Computed values

1. Tl2S5 (C2/m): OFR2 hole effective mass (harmonic mean over directions) 0.357 mₑ